DFT results

formula, method, resistance-area product [fΩ m²]
Ru(101̄3) GB with S_i at site 1 and S_Ru at the large-volume site, "r²SCAN (CP2K, on a learned potential's structure)", 0.6785
Σ5(310) GB of Mo with the loose-site Mo atom replaced by S, "LDA (SIESTA, unrelaxed, basis: double-ζ polarised)", 0.8534
"a Σ13(320) grain boundary in Mo, second form, with its tight atom taken out", "LDA (CP2K, on a learned potential's structure)", 0.7255
Ru (101̄3) grain boundary with S at interstitial site 1 and C at interstitial site 2, "LDA (SIESTA, on a learned potential's structure, single-ζ)", 0.7872
O-decorated Σ11(113) boundary in Cu (interstitial position 1), "LDA (SIESTA, on a learned potential's structure, single-ζ)", 1.687
Cu Σ5(210) GB + C_i (site 3) + S_Cu (loose site), "LDA (SIESTA, on a learned potential's structure, single-ζ)", 1.848
Ru (101̄1) GB + O interstitial (site #1), "r²SCAN (CP2K, on a learned potential's structure)", 0.8332
Σ5 (210) boundary in copper, "LDA (SIESTA, unrelaxed, basis: double-ζ polarised, transmission mesh ang: 130)", 0.1463
a Σ9(114) grain boundary in Cu with S in hole 1, "LDA (SIESTA, on a learned potential's structure, single-ζ)", 0.4902
(112̄3) grain boundary in ruthenium containing a monovacancy at its compressed site, "LDA (CP2K, on a learned potential's structure)", 0.7552
Co Σ5(210) GB + V_Co (tight site), "LDA (SIESTA, on a learned potential's structure, basis: double-ζ polarised)", 0.5184
"(101̄1) grain boundary in Ru with C at interstitial site 1, in a 3-fold supercell", "r²SCAN (CP2K, on a learned potential's structure)", 0.4546
Ru (112̄1) grain boundary with O at interstitial site 1 and S at interstitial site 2, "LDA (CP2K, on a learned potential's structure)", 1.147
Σ17(410) molybdenum grain boundary with oxygen segregated to interstitial site 1, "LDA (CP2K, unrelaxed, minimal basis)", 0.5512
Σ3(112) Mo GB with C inserted in cavity 1, "LDA (SIESTA, on a learned potential's structure, basis: double-ζ polarised, mesh ang: 32, reach ang: 12, transmission mesh ang: 130)", 0.9247
(101̄1) grain boundary in ruthenium where C occupies void 1 and O replaces the host atom at the compressed site, "LDA (SIESTA, on a learned potential's structure, single-ζ)", 1.012
second structural variant of the Σ5(210) copper grain boundary with carbon occupying interstice 1, "LDA (CP2K, unrelaxed, basis: double-ζ polarised)", 0.4735
H-doped Cu Σ3(111) grain boundary (interstitial sites 2 and 3 both occupied), "r²SCAN (CP2K, on a learned potential's structure)", 5.926
Σ5(310) CSL boundary of W (cell enlarged 4-fold) hosting B in interstitial cavity 1, "LDA (SIESTA, on a learned potential's structure, single-ζ)", 1.027
Σ13(510) CSL boundary in W containing a roomy-site monovacancy and decorated with Si in interstitial void 1, "r²SCAN (our DFT code, on a learned potential's structure)", 1.514
Rh Σ11(113) GB + H_i (site 1) + H_i (site 2), "LDA (CP2K, on a learned potential's structure)", 0.3394
Σ27(115) grain boundary in Ir with P at interstitial site 1, "LDA (SIESTA, on a learned potential's structure, single-ζ)", 0.5919
"a Σ5(310) grain boundary in W with H in hole 1, in a 2-fold cell", "LDA (SIESTA, on a learned potential's structure, single-ζ)", 0.9953
Σ5(210) GB of Rh with the loose-site Rh atom replaced by Cl, "r²SCAN (our DFT code, on a learned potential's structure)", 0.6686